Simulation summary

[TPSSh] Ba3 Ca1 Se4 (Pm3̄m) (remark: doubtful: it includes the strain energy of another functional's geometry): energy of mixing from BaSe and CaSe in the Fm-3m structure = 71.35 meV/atom